Compound	Symmetry	Case	Theory	Remark	Result
PdNiZn5	P4/mmm	Pt substituting for Ni, 1 in 4	DFT-HSE06	-	electronic density of states near the Fermi level (within about 0.4 eV) 0.263 states/eV per atom
Nb₂MoGa₂	No. 127	(101) slab, 10.9-Å-thick slab	BEEF-vdW	-	calculated band gap 0.0 eV
Sr₂CaAu	No. 62	(010) slab, 10.3-Å-thick slab	DFT-HSE06	-	electronic density of states near the Fermi level (within about 0.2 eV) 0.750 states/eV per atom
La₂BiTe	No. 141	-	r²SCAN+SOC	-	electronic density of states near the Fermi level (within about 0.4 eV) 0.513 states/eV per atom
BaCuBiAs	No. 129	-	DFT-PBEsol	-	lattice parameter a 4.360 Å; c-axis length 11.22 Å; crystal density 7.549 g/cm^3; average nearest-neighbor distance 2.852 Å; closest atom–atom distance 2.491 Å
KMnO₄	No. 62	(001) slab, 11.1-Å-thick slab	DFT-r2SCAN	-	calculated direct gap E_g,dir 2.246 eV
Pb₃O₄	No. 55	(100) slab, 17.0-Å-thick slab	DFT-r2SCAN	-	conduction band minimum below the vacuum level 4.7 eV
wolframite InTaO4	P2/c	-	DFT-r2SCAN	-	avg. distance from Ta to its 6 NNs 2.006 Å
TiV5W2	I4/mmm	Hf substituting for Ti, 1 in 4	GAM	doubtful: it includes the strain energy of another functional's geometry	substitutional energy 0.7 eV
Zn₄InPbSi₂As₈	No. 38	-	PET-OMat-S (machine-learned potential)	-	transverse sound velocity v_t of the polycrystalline aggregate 2.286 km/s; Debye temperature derived from elastic moduli 261.9 K
CoNi2Al4	C2/m	-	DFT-r2SCAN	-	closest atom–atom distance 2.394 Å
BaSrCa2Zr2Ti2O12	R3m	-	rigid-ion Morse (force field)	-	max. Γ phonon freq. (computed cell) 1005 cm-1
TlCoCl3	P63/mmc	(10-10) surface, 17.6 Å film	PET-OMat-S (machine-learned potential)	-	specific surface energy 0.0 J m⁻²
La₄InGa₃O₁₂	No. 2	-	DFT-PBEsol	-	hole eff. mass (directional harmonic avg.) 2.546 m0; energy relative to the composition-weighted average of LaInO₃ and LaGaO₃ in their Pnma forms 16.52 meV atom⁻¹
CrFePd₂Pt₄	No. 123	-	MS-PBEl	doubtful: it includes the strain energy of another functional's geometry	energy relative to the composition-weighted average of CrFePt₆ and CrFePd₆ in their P4/mmm forms -14.73 meV atom⁻¹
Cd₂Hg₈SeS₃Te₆	No. 6	-	DFT-r2SCAN	-	E_form -0.2 eV per atom
MgAl₂Se₄	No. 82	antimony at the selenium position (SbSe), site fraction 1/20	DFT-PBEsol	-	total magnetization of the cell 1 Bohr magnetons; maximum site-projected spin moment 0.316 Bohr magnetons
Zr₃O₂	No. 167	(101̄1) slab, 6.9-Å-thick slab	DFT-HSE06	-	calculated band gap 0.0 eV
NbRhCu₄	No. 216	vanadium at the niobium position, site fraction 1/4	DFT-PBEsol	-	substitutional energy 1.0 eV
Ag₂Cu₃Al₈	No. 65	-	DFT-r2SCAN	-	lattice parameter a 8.298 Å; b-axis lattice constant 12.13 Å; c-axis length 4.156 Å; crystal density 4.941 g/cm^3; average nearest-neighbor distance 2.537 Å; closest atom–atom distance 2.513 Å
PtCu₆Zn	No. 123	mercury at the zinc position (HgZn), site fraction 1/4	BEEF-vdW	-	electronic density of states near the Fermi level (within about 0.4 eV) 0.286 states/eV per atom
WAlO₄	No. 65	lutetium at the tungsten position (LuW), with 12.5% lutetium	DFT-HSE06	-	electronic density of states near the Fermi level (within about 0.4 eV) 0.033 states/eV per atom
Ag₃Al	No. 187	(112̄0) slab, 5.8-Å-thick slab	DFT-HSE06	doubtful: it includes the strain energy of another functional's geometry	specific surface energy 0.9 J m⁻²
Mg₃VO₄	No. 221	chromium at the vanadium position (Cr(V)), site fraction 1/4	DFT-PBEsol	-	total magnetization of the cell 0.995 Bohr magnetons; maximum site-projected spin moment 3.401 Bohr magnetons